Computed values

Within rev-vdW-DF2, the reaction Ru(C2H5)Cp(CO)2* → Ru(C2H5)Cp(CO)* + CO* on Ru(0001) precovered with 7.5 CO per nm² (cell cross-section 1.59 nm^2) (remark: this method missed its lab check on clean surfaces' barriers) is found to have a forward activation barrier from the adsorbed reactant of 0.27 eV, a TS energy vs. gas-phase reactant of -2.23 eV and an ETS(covered) − ETS(clean), both relative to the gas phase of 0.45 eV.